crystal; system; method; remark; core-level Zr 3d5/2 binding energy (from the vacuum level of the adsorbate-free surface, calibrated to one measured line) [eV]
hydroxylated m-ZrO2(-111) at a bridging OH coverage of 4.5 nm⁻²; "surface Zr atom (bonded to 6 O, and to S of the adsorbate; 1.6 Å below the adsorbate-free surface's top heavy atom) beside intact adsorbed EtSH, θ = 0.75 nm⁻²"; r2SCAN ΔSCF on r2SCAN+rVV10 geometries; "its lab check passed, but had no case like this; its calibration, in a metal, may not carry over; at best metastable, as a reacted form is lower; less sure for a transition metal in a compound"; 185.84